Computed values

Dy$_{2}$ZnS$_{2}$O$_{14}$Te$_{2}$ [P$\bar{1}$, triclinic] by DFT-r2SCAN => K$_{0}$ 53 GPa